Simulation summary

According to PBEsol, YGa2N3 (C2/c) (remark: doubtful) has a direction-averaged hole mass mh (harmonic mean) of 0.431 m0.
At the WC level, Mg5ZnS6 (C2/m) (under uniaxial strain of +2% in the [100] direction, other dimensions fixed) shows a direction-averaged hole mass mh (harmonic mean) of 0.698 m0, a strain-induced change in total energy of 3.088 meV per atom and a longitudinal stress in uniaxial tension (+) or compression (−) of 2.798 GPa.
According to LDA, AlNbO4 (P-4m2) (at 5 GPa) (remark: doubtful) has a direction-averaged hole mass mh (harmonic mean) of 1.050 m0.
At the GLLB-SC level, K3LiZn2S4 (Imm2) (under an applied pressure of 5 GPa) (remark: doubtful) shows a direction-averaged hole mass mh (harmonic mean) of 0.842 m0.
According to revPBE, LuNbO4 (P-4m2) has a direction-averaged hole mass mh (harmonic mean) of 1.441 m0.
At the vdW-DF-C09 level, Sn2SSe (Pmn21) (+1% strain applied along the [001] axis) shows a direction-averaged hole mass mh (harmonic mean) of 0.263 m0.
According to PW91, InGa2N3 (P3m1) ([11-20], [0001] shear strain component = +6.75%) has a direction-averaged hole mass mh (harmonic mean) of 0.320 m0.
At the r²SCAN level, a two-dimensional (2D) nanosheet of MoSSe (biaxially strained in plane by +3%) shows a direction-averaged hole mass mh (harmonic mean) of 1.726 m0, a strain-induced change in total energy of 26.03 meV per atom and an average in-plane stress (tensile positive) of 4.293 N/m.
According to LDA, CuP2SbSe6 (C2) has a direction-averaged hole mass mh (harmonic mean) of 0.599 m0.
According to PBE, Al2InGaO6 (P-6m2) (remark: doubtful) has a direction-averaged hole mass mh (harmonic mean) of 1.892 m0.
According to MS2, a sheet of W2Mo2S5Se3 (+1.2% uniaxial strain in its plane, at right angles to a shortest lattice vector) (remark: doubtful) has a direction-averaged hole mass mh (harmonic mean) of 2.644 m0.
At the PBEsol level, a two-dimensional (2D) nanosheet of Ge2SSe (biaxially strained in plane by -2%) shows a direction-averaged hole mass mh (harmonic mean) of 0.115 m0, a strain-induced change in total energy of 7.807 meV per atom and an average in-plane stress (tensile positive) of -1.621 N/m.
According to PBE, Bi2TiWO8 (C2) (under uniaxial strain of +2.4% in the [010] direction, other dimensions fixed) has a direction-averaged hole mass mh (harmonic mean) of 0.750 m0, a strain-induced change in total energy of 2.121 meV per atom and a longitudinal stress in uniaxial tension (+) or compression (−) of 2.373 GPa.
At the PBE level, Rb2SnF6 (P-3) (remark: doubtful) shows a direction-averaged hole mass mh (harmonic mean) of 9.181 m0.
At the LAK level, ZrO2 (P42/nmc) (+0.5% strain applied along the [001] axis) (remark: doubtful) shows a direction-averaged hole mass mh (harmonic mean) of 1.553 m0.
According to r2SCAN+rVV10, wurtzite MgTe (P63mc) has a direction-averaged hole mass mh (harmonic mean) of 0.499 m0.
At the revTPSS level, Pb2BiNbO6 (Pmm2) (lattice parameters set to Ba2BiNbO6 values) (remark: doubtful) shows a direction-averaged hole mass mh (harmonic mean) of 1.362 m0.
According to mBJ, HfZrO4 (P4/mmm) (under an applied pressure of 4 GPa) (remark: doubtful) has a direction-averaged hole mass mh (harmonic mean) of 0.773 m0.
According to PBE+D3(BJ), CdGa2HfO6 (P-3m1) (remark: doubtful) has a direction-averaged hole mass mh (harmonic mean) of 2.104 m0.
According to SCAN, BaSnO3 (I4/m) (remark: doubtful) has a direction-averaged hole mass mh (harmonic mean) of 7.062 m0.
At the LDA level, CsO3Cl (Pmn21) (+1.5% biaxial strain in the (100) plane) (remark: doubtful) shows a direction-averaged hole mass mh (harmonic mean) of 2.721 m0.
At the PBE+D3(BJ) level, Al2SeS (R3m) shows a direction-averaged hole mass mh (harmonic mean) of 0.509 m0, a modulus of rigidity (Hill average) of 19.53 GPa, an E_VRH of 48.84 GPa, an elastic stiffness coefficient c11 of 102.7 GPa and an elastic stiffness coefficient c12 of 27.01 GPa.
According to PBE, MgHf2O5 (Cmcm) (under uniaxial strain of +2.25% in the [001] direction, other dimensions fixed) (remark: doubtful) has a direction-averaged hole mass mh (harmonic mean) of 1.112 m0.
According to r²SCAN, SnHg2Zn2S5 (Imm2) has a direction-averaged hole mass mh (harmonic mean) of 1.469 m0.
According to LDA, hexagonal InGaO3 (P63/mmc) (+3% uniaxial strain along [0001]) has a direction-averaged hole mass mh (harmonic mean) of 1.731 m0.
At the PBEsol+D3 level, AgP2 (P21/c) (+2% biaxial strain in the (001) plane, other dimensions held) shows a direction-averaged hole mass mh (harmonic mean) of 0.295 m0.
According to PBE, CsSnClI2 (P4/mmm) has a direction-averaged hole mass mh (harmonic mean) of 0.062 m0.
According to rev-vdW-DF2, Mo4SeTe7 (Pm) (remark: doubtful) has a direction-averaged hole mass mh (harmonic mean) of 2.037 m0.
According to PBE+rVV10L, NaInI2O6 (Pc) (remark: doubtful: the cell's symmetry or starting geometry may have kept it from a lower structure) has a direction-averaged hole mass mh (harmonic mean) of 1.104 m0.
According to r2SCAN+rVV10, Al4B4N7As (Pmm2) has a direction-averaged hole mass mh (harmonic mean) of 0.379 m0.
At the PBE level, Mg3Be3Zn2S8 (C2/m) (under an applied pressure of 2 GPa) shows a direction-averaged hole mass mh (harmonic mean) of 0.715 m0.
At the vdW-DF-C09 level, CuBiBr2I2 (P2/m) (under an applied pressure of 4.5 GPa) (remark: doubtful) shows a direction-averaged hole mass mh (harmonic mean) of 0.716 m0.